First-principles data

hybrid DFT (HSE06) gives Pb2TmSbO6 (No. 148) (remark: 4f moments left out) a net moment of 0.00 μB/atom.
r2SCAN+rVV10 predicts that HfSe2S (No. 11) has a net moment of 0.00 μB/atom.
DFT (r2SCAN) gives Ta5Mo2 (No. 12) a net moment of 0.00 μB/atom.
r2SCAN+rVV10 gives CeAl2Ge2 (No. 164) (remark: the magnetic order is undecided) a net moment of 0.00 μB/atom.
r2SCAN+rVV10 gives PbGe3Se4 (No. 31) a net moment of 0.00 μB/atom.
DFT (r2SCAN) predicts that Mg3Ga3N5 (No. 2) has a net moment of 0.00 μB/atom.
DFT (r2SCAN) predicts that Sc3Au2Hg3 (No. 189) has a net moment of 0.00 μB/atom.
DFT (r2SCAN) predicts that SrPdGe3 (No. 107) has a net moment of 0.00 μB/atom.
DFT (r2SCAN) gives Ti4NbTe8 (No. 12) (remark: the magnetic order is undecided) a net moment of 0.23 μB/atom.
B3LYP predicts that Mg26ZnSe27 (No. 225) has a net moment of 0.00 μB/atom.
r2SCAN+rVV10 predicts that Zr4C2O (No. 12) has a net moment of 0.00 μB/atom.
DFT (r2SCAN) gives Os2TaAl (No. 225) a net moment of 0.00 μB/atom.
r2SCAN+D4 gives LuBi2O4Cl (No. 123) a net moment of 0.00 μB/atom.
r2SCAN+rVV10 gives GeNb2Te4 (No. 14) a net moment of 0.00 μB/atom.
r2SCAN+rVV10 predicts that FeTaTe2 (No. 14) (remark: the magnetic order is undecided) has a net moment of 0.50 μB/atom.
r2SCAN+rVV10 predicts that Nb3W(PO4)6 (No. 146) has a net moment of 0.09 μB/atom.
r2SCAN+rVV10 gives Zr3O3N2 (Cmcm) a net moment of 0.00 μB/atom.
hybrid DFT (HSE06) predicts that Ag8Ga7AlO16 (No. 166) has a net moment of 0.00 μB/atom.
DFT (r2SCAN) gives ScSeF (Cmcm) a net moment of 0.00 μB/atom.
DFT (r2SCAN) predicts that KSnAs (No. 186) has a net moment of 0.00 μB/atom.
DFT (r2SCAN) predicts that CuBSeS (No. 9) has a net moment of 0.00 μB/atom.
DFT (r2SCAN) gives La2CuGe6 (Amm2) a net moment of 0.00 μB/atom.
DFT (r2SCAN) gives HfPdAu2 (No. 59) a net moment of 0.00 μB/atom.
r2SCAN+rVV10 gives XeNO3F (No. 14) a net moment of 0.00 μB/atom.
hybrid DFT (HSE06) predicts that SrLa2WO7 (No. 14) has a net moment of 0.00 μB/atom.
DFT (r2SCAN) predicts that Hf2Al4C5 (No. 186) has a net moment of 0.00 μB/atom.
DFT (PBEsol) predicts that Fe4AlSi3 (No. 123) has a net moment of 0.00 μB/atom.
DFT (r2SCAN) gives Pr2PtZn (No. 11) (remark: 4f moments left out) a net moment of 0.00 μB/atom.
r2SCAN+rVV10 gives Hf5Sb3 (No. 62) a net moment of 0.00 μB/atom.
DFT (PBEsol) gives layered hexagonal MgMoN2 a net moment of 0.00 μB/atom.
DFT (r2SCAN) gives TiMn2GaC2 (No. 194) a net moment of 0.00 μB/atom.
r2SCAN+U predicts that LiMgBO3 (No. 174) has a net moment of 0.00 μB/atom.